According to DFT-r2SCAN, In5P3As2 in C2 has a conduction-band effective mass of 0.05 mₑ.

At the DFT-PBEsol level, Sr2YSbO6 in P21/c (at 8 GPa) shows a conduction-band effective mass of 0.53 mₑ.

At the r2SCAN+D3(BJ) level, C2Cl4N3As in Cmcm shows a conduction-band effective mass of 1.44 mₑ.

According to r2SCAN+rVV10, r-BN in R3m has a conduction-band effective mass of 0.49 mₑ.

At the AM05 level, Ba2SnTe3 in C2/c (biaxially strained by +1.5% in the (001) plane, cell otherwise fixed) shows a conduction-band effective mass of 0.33 mₑ.

According to HLE16, C10H12O8 in P-1 (under 2 GPa) (remark: doubtful) has a conduction-band effective mass of 8.69 mₑ.

Experiment gives unstrained Si (phase not stated) an electron mass of 0.19 m_e (light electrons (smaller of two masses)). According to DFT (LDA), lonsdaleite Si ([0001], [1-100] shear strain component = +2.25%) (remark: doubtful: the gap is so narrow that the bands may be inverted) has a conduction-band effective mass of 0.27 mₑ.

According to DFT-r2SCAN, ScHOSe in P2_1/m (same cell size and shape as LuHOSe) has a conduction-band effective mass of 1.25 mₑ.